compound & symmetry & case & method & remark & DOS near E$_{F}$ (about ±0.2 eV) [states/eV per atom] \\
\hline
Hf2Rh2In & P4/mbm & (100) surface, 3.8 Å film & N12 & doubtful & 0.850 \\
GaPt$_{2}$Si & P2$_{1}$/m & - & r2SCAN+SOC & - & 0.207 \\